Formula	Space group	Case	Theory	Density of states within about 0.4 eV of the Fermi energy [states/eV per atom]
ZrWN2	P-6m2	neutral N interstitial, 32-atom cell	PBEsol	0.373